Computed values

Pb3BaHF7 (space group Amm2)
functional: LAK
remark: doubtful: it includes the strain energy of another functional's geometry
formation energy: -2.71 eV per atom

cubic Mg<sub>2</sub>Ge, (111) slab, film thickness 3.7 Å
functional: PBEsol+D3(BJ)
ionization potential: 2.99 eV

CoNiSi<sub>4</sub> (space group C2/m), (100) slab, film thickness 12.3 Å
functional: DFT-PBEsol
work function: 4.92 eV

ordered Cs<sub>0.5</sub>Rb<sub>0.5</sub>LuSe<sub>2</sub> (space group C2/m), (010) slab, film thickness 8.4 Å
functional: PET-OMat-S (machine-learned potential)
surface energy: 0.37 J/m²

zinc-blende GaAs (space group F-43m), Sb substituting for As, 1 in 16
functional: PET-OMat-S+D3(BJ) (machine-learned potential)
substitution energy: 0.57 eV

Cd4ZnTe5 (space group R3m), (11-20) surface, 9.1 Å film
functional: DFT-PBEsol
surface energy: 0.25 J/m²

AlBN2 (space group P3m1)
functional: r2SCAN+rVV10
computed band gap: 4.74 eV

Nb<sub>2</sub>Cr<sub>2</sub>CN (space group P2<sub>1</sub>/m), neutral H in an interstitial position, 24-atom supercell, elemental reference states
functional: DFT-PBEsol
formation energy: -0.03 eV

Sc5Ga3O12 (space group R3)
functional: DFT-PBE
shear modulus (Hill average): 73.35 GPa
Young's modulus (Hill average): 192.8 GPa
highest zone-centre vibration of the computed cell: 656.4 cm⁻¹
energy of mixing from Sc2O3 and Ga2O3 in the R-3c structure: 26.79 meV/atom

MnP-type PtSi, (100) slab, film thickness 11.2 Å
functional: optB86b-vdW
density of states within about 0.2 eV of the Fermi level: 0.284 states/eV per atom

In<sub>5</sub>AlSb<sub>6</sub> (space group Pmm2), neutral In on the Sb site (site 3 of 4), 24 atoms per supercell
functional: r2SCAN+rVV10
remark: doubtful: the moment doesn't fit the electron count, so bands are partly filled on this k-mesh
net spin moment of the cell: 0.555 μB
largest spin moment on one atom: 0.046 μB

ordered Ca<sub>0.25</sub>Sr<sub>0.75</sub> (space group Pm-3m), (111) slab, film thickness 13.6 Å
functional: PW91
surface energy: 0.49 J/m²

ordered Ga<sub>0.4</sub>Al<sub>0.6</sub>P<sub>0.4</sub>As<sub>0.6</sub> (space group Imm2), (100) slab, film thickness 8.0 Å
functional: PBEsol+D3(BJ)
computed smallest direct gap: 1.167 eV

ordered Al<sub>1.5</sub>In<sub>0.5</sub>PO<sub>5</sub> (space group P1)
functional: revPBE+D3(BJ)
remark: doubtful: it includes the strain energy of another functional's geometry
energy of mixing from In2PO5 and Al2PO5 in the P-1 structure: -128.1 meV/atom

WSSe (space group P-3m1)
functional: PET-MAD-S 1.6+D3(BJ) (machine-learned potential)
volume: 19.3 Å³ per atom

W<sub>2</sub>Mo (space group Fmmm), (001) slab, film thickness 6.7 Å
functional: DFT-PBE
surface energy: 3.30 J/m²